We ran optB86b-vdW on a freestanding sheet of HfSTe and found that its calculated Eg is 0.00 eV.

We ran MACE-MPA-0 (machine-learned potential) on Mg2Cu4SnSi in P-6m2, hexagonal (1 + 1 superlattice) and found that its V/N is 15.5 Å³ per atom.